First-principles data

[DFT-PBE] FePtGe2 [P21], +2.4% biaxial strain in the (001) plane: net spin moment = 0.00 μ_B/atom